First-principles data

Calculations on the (112̄0) facet of RbK₅As₂ [No. 156] (5.8 Å thick layer) with GGA-PBEsol (remark: doubtful: the gap is so narrow that the bands may be crossed or inverted) yield a calculated smallest direct gap of 0.079 eV.
With GGA-PBEsol, we obtain for the (10-10) surface of Zr3CoAl3Sn2 [P-62m] (18.1 Å film) a workfunction of 3.78 eV.
With HSE, we obtain for palladium replacing copper (Pd_Cu) (site 2 of 4) in SrCa₃Cu₄ [No. 156] (1 out of 16) an average DOS within approximately ±0.4 eV of the Fermi level of 0.504 states/eV per atom.
Calculations on Sr₂NiPt₅Ga₈ [No. 8] (pair in the middle configuration) with r²SCAN yield a minimum Ni–Ni separation of 4.082 Å.
With GGA-PBEsol, we obtain for the (100) surface of TiNbGe2Si2 [C2] (8.5 Å film) a calculated band gap of 0.00 eV.
With GGA-PBEsol, we obtain for TaWMo₂Ge₄Si₄ [No. 44] an average volume per atom of 14.3 Å^3/atom.
With GGA-PBEsol, we obtain for SiSn [No. 10] an average DOS within approximately ±0.4 eV of the Fermi level of 0.160 states/eV per atom.
With TM, we obtain for antimony replacing sulfur (Sb_S) (site 5 of 8) in Sn₃Pt₂S₈Se₂ [No. 156] (1 out of 24) (remark: doubtful: it includes the strain energy of another functional's geometry) a ΔE_sub of 0.84 eV.
Calculations on zirconium replacing yttrium (Zr_Y) (14-fold site) in Y₅Zn₂Bi [No. 140] (1 out of 20) with PET-OMAD-S (machine-learned potential) yield a ΔE_sub of 0.55 eV.
With HSE, we obtain for the (001) surface of BaZnSe2 [Pnma] (7.6 Å film) a calculated smallest direct gap of 2.640 eV.
Calculations on a (110)-cut slab of Y₄AgAl₃ (around 10 angstroms thick, outermost aluminum swapped out for gallium) with GGA-PBEsol yield a workfunction of 3.37 eV.
Calculations on HfNbSn [No. 139] with r2SCAN-L yield a calculated band gap of 0.00 eV.
Calculations on an ultrathin sheet of dichlorodioxomolybdenum(VI) [No. 26] (2-layer-thick film) with r2SCAN+rVV10 yield an ionization potential (IP) of 8.39 eV.
Calculations on the (110) facet of B19 MoPt (7.0 Å thick layer) with MACE-MPA-0 (machine-learned potential) yield a surface energy γ of 2.48 J/m2.
With PET-OMAD-S (machine-learned potential), we obtain for BaCuSn2 [Cmcm] an average volume per atom of 26.4 Å^3/atom.
With AM05, we obtain for a neutral K vacancy (12-fold site) in KIO3 [R3] (40-atom cell) a calculated largest eigenvalue gap in the neighborhood of the Fermi level of 2.955 eV and a calculated gap between the highest occupied and lowest unoccupied levels of 0.000 eV. In the lab, undoped KIO3 (P1) shows an optical gap of 4.02 eV (single crystal, 298 K, optical absorption edge).
Calculations on Sn2TiS4Se2 [C2/m] with vdW-DF-C09 yield a formation energy per atom of -0.76 eV per atom.
With AM05, we obtain for RbKAuP [No. 38] a calculated largest eigenvalue gap in the neighborhood of the Fermi level of 0.851 eV and a calculated gap between the highest occupied and lowest unoccupied levels of 0.851 eV.
With GGA-PBEsol, we obtain for Zr₄Au₄AlGa₃ [No. 215] an average volume per atom of 20.2 Å^3/atom.
With optB86b-vdW, we obtain for Nb₂ZrVB₃ [No. 8] (remark: doubtful: it includes the strain energy of another functional's geometry) a formation energy per atom of -0.38 eV per atom.
Calculations on a neutral silicon self-interstitial (Siᵢ) in TiSi₃O₈ [No. 5] (24-atom cell, chemical potentials of the pure elements) with optB88-vdW (remark: doubtful: it includes the strain energy of another functional's geometry) yield a defect formation energy of 2.60 eV.
With DFT-LDA, we obtain for neutral hydrogen at an interstitial site (Hᵢ) in LaCuGa [No. 157] (27-atom cell, chemical potentials of the pure elements) (remark: doubtful: it includes the strain energy of another functional's geometry) a defect formation energy of -0.75 eV.
With AM05, we obtain for Pt2Al3 [P-3m1] an average DOS within approximately ±0.4 eV of the Fermi level of 0.191 states/eV per atom.
With GGA-PBEsol, we obtain for the (100) facet of InRhO₃ [No. 62] (8.1 Å thick layer) an ionization potential (IP) of 5.17 eV.